Q: What does r²SCAN give for SnVNb14 [P4/mmm]?
A: The formation energy is -0.02 eV atom⁻¹.

Q: What does r²SCAN give for Ga2CuMg8 [C2/m]?
A: The shear modulus is 22.6 GPa, the E is 58.7 GPa, the ν is 0.30, the ρ is 3.04 g/cm^3, the bulk modulus under hydrostatic loading is 48.7 GPa and the elastic anisotropy index Aᵁ is 1.1.

Q: What does r²SCAN give for Sr2BaGe4 [Immm]?
A: The DOS at EF is 0.41 per eV per atom.

Task: estimate the r²SCAN result for CrMn2Ru5 [Cm].
Answer: number of 3d electrons per chromium atom in filled states 4.9, normalized first moment of the occupied Cr 3d projected density of states about EF -2.10 eV, number of 3d electrons per manganese atom in filled states 5.6, normalized first moment of the occupied Mn 3d projected density of states about EF -2.82 eV, number of 4d electrons per ruthenium atom in filled states 7.3 and normalized first moment of the occupied Ru 4d projected density of states about EF -2.89 eV

Q: What does r²SCAN give for RhPd2Si [Fmmm]?
A: The unscreened free-carrier plasma energy ħω_p is 3.76 eV, the lowest unscreened intraband plasma energy over electric-field directions is 3.55 eV, the first (lowest) plasmon energy is 16.76 eV, the quasi-static Q_LSPR (−ε1/ε2) at 633 nm is 0.07, the total solar absorptance of an opaque surface is 39 % and the visible transmittance T_vis at a film thickness of 10 nm is 17 %.

Q: What does r2SCAN+rVV10 give for PdAcSb [P6_3/mmc]?
A: The reflectivity (450 nm) is 35 %, the reflectivity (550 nm) is 46 %, the reflectivity (633 nm) is 50 % and the reflectivity (650 nm) is 51 %.

Task: estimate the r²SCAN result for InZn3Au4La2 [P-4m2].
Answer: volume 21.6 A^3/atom

Q: What does r²SCAN give for Ni5GaSb [P4/mmm]?
A: The elastic stiffness C11 is 216 GPa, the elastic stiffness C12 is 120 GPa, the elastic stiffness C13 is 159 GPa, the elastic stiffness C33 is 233 GPa, the elastic stiffness C44 is 102 GPa and the elastic stiffness C66 is 88.4 GPa.